With PBE, we obtain for a (010)-oriented orthorhombic Ba3Al2Si2 surface [Immm] (5.0 Å thick) (remark: doubtful: it includes the strain energy of another functional's geometry) a γ_surf of 0.7 J/m2.

Calculations on a (11-20)-oriented trigonal Zn4SSe2Te surface [P3m1] (10.2 Å thick) with PET-MAD-S 1.6 (machine-learned potential) yield a γ_surf of 0.3 J/m2.

With PET-MAD-S 1.6 (machine-learned potential), we obtain for a (11-20)-oriented hexagonal CsMgCl3 surface [P6_3/mmc] (14.9 Å thick) a γ_surf of 0.2 J/m2.

With r²SCAN, we obtain for the (11-20) surface of B4N2PAs [P3m1] (5.9 Å film) (remark: doubtful: it includes the strain energy of another functional's geometry) a γ_surf of -1.5 J/m2.

Calculations on the (0001) surface of hcp Ru [P63/mmc] (17.2 Å film) with r2SCAN+rVV10 yield a γ_surf of 3.2 J/m2.

Calculations on a (100)-oriented orthorhombic RuNi3 surface [Pmmn] (4.1 Å thick) with PBEsol yield a γ_surf of 2.3 J/m2.

Calculations on a (110)-oriented tetragonal TiNbCN surface [P4/mmm] (4.3 Å thick) with PBEsol yield a γ_surf of 1.7 J/m2.

Calculations on a (001)-oriented orthorhombic Ta2WSi6 surface [C222] (19.6 Å thick) with PBEsol yield a γ_surf of 2.5 J/m2.

With MACE-MPA-0 (machine-learned potential), we obtain for a (110)-oriented cubic RuRhGa2 surface [Fm-3m] (6.3 Å thick) a γ_surf of 1.6 J/m2.

With PBE+D3(BJ), we obtain for a (111)-oriented cubic Mg3Cd surface [Pm-3m] (12.7 Å thick) (remark: doubtful: it includes the strain energy of another functional's geometry) a γ_surf of 0.8 J/m2.

With r2SCAN+rVV10, we obtain for the (11-20) surface of ferroelectric LiNbO3 [R3c] (7.7 Å film) a γ_surf of 1.5 J/m2.

With PET-OMat-S (machine-learned potential), we obtain for the (100) surface of PtCuAl4 [I422] (6.1 Å film) a γ_surf of 1.2 J/m2.

Calculations on a (100)-oriented tetragonal LiLaTiO4 surface [P4/nmm] (9.4 Å thick) with PBE yield a γ_surf of 0.8 J/m2.

With PBE, we obtain for a (10-10)-oriented hexagonal Hf3As2S3 surface [P-62m] (18.6 Å thick) a γ_surf of 1.3 J/m2.

Calculations on a (101)-oriented tetragonal NaInTe2 surface [I4/mcm] (10.8 Å thick) with PBE (remark: doubtful: it includes the strain energy of another functional's geometry) yield a γ_surf of 0.3 J/m2.

With PET-OMat-S (machine-learned potential), we obtain for a (10-10)-oriented InN surface (6.1 Å thick) a γ_surf of 1.1 J/m2.

With r²SCAN, we obtain for a (001)-oriented TiN surface (8.3 Å thick) (remark: doubtful: it includes the strain energy of another functional's geometry) a γ_surf of 1.5 J/m2.

Calculations on the (001) surface of bcc Fe [Im-3m] (9.9 Å film) with LDA (remark: doubtful: it includes the strain energy of another functional's geometry) yield a γ_surf of 3.4 J/m2. Experiment gives Fe (Im-3m) a mean surface energy of 2.1 J/m² (generally measured just below the melting point).

With PET-OMAD-S (machine-learned potential), we obtain for a (11-20)-oriented hexagonal TlBi2 surface [P6/mmm] (14.4 Å thick) a γ_surf of 0.3 J/m2.

With PBE, we obtain for a (100)-oriented D022 TaAl3 surface [I4/mmm] (5.8 Å thick) a γ_surf of 2.0 J/m2.

Calculations on a (100)-oriented monoclinic Ta5Nb surface [P2/m] (8.5 Å thick) with PBE (remark: doubtful: it includes the strain energy of another functional's geometry) yield a γ_surf of 2.7 J/m2.

Calculations on a (001)-oriented monoclinic FeTi2S2Se2 surface [C2/m] (15.7 Å thick) with PBEsol (remark: doubtful) yield a γ_surf of 1.4 J/m2.

Calculations on the (010) surface of TiIrO4 [Cmmm] (9.7 Å film) with PBEsol yield a γ_surf of 1.0 J/m2.

With EAM (force field), we obtain for the (0001) surface of Au2Cu [P-3m1] (6.6 Å film) a γ_surf of 1.2 J/m2.

With PBE, we obtain for the (11-20) surface of PtCu2 [P-3m1] (4.0 Å film) a γ_surf of 1.8 J/m2.

With PBEsol, we obtain for a (010)-oriented monoclinic MgCdZn2Te4 surface [Cm] (11.0 Å thick) a γ_surf of 0.3 J/m2.

Calculations on a (10-10)-oriented trigonal TaNbC2 surface [P-3m1] (16.2 Å thick) with PBEsol yield a γ_surf of 2.2 J/m2.

Calculations on a (110)-oriented cubic NbCoPb surface [F-43m] (10.6 Å thick) with PBE yield a γ_surf of 1.8 J/m2.

With PET-MAD-S 1.6 (machine-learned potential), we obtain for a (010)-oriented orthorhombic TaWMo surface [Cmmm] (6.8 Å thick) a γ_surf of 3.3 J/m2.

Calculations on a (11-20)-oriented AlB2-type ScB2 surface [P6/mmm] (10.9 Å thick) with PBEsol yield a γ_surf of 3.3 J/m2.

With PBE, we obtain for a (11-20)-oriented rhombohedral Y2ClF surface [R3m] (5.5 Å thick) a γ_surf of 0.6 J/m2.

Calculations on a (101)-oriented tetragonal BaCu2As2 surface [I4/mmm] (3.9 Å thick) with PBE+D3(BJ) (remark: doubtful: it includes the strain energy of another functional's geometry) yield a γ_surf of 1.0 J/m2.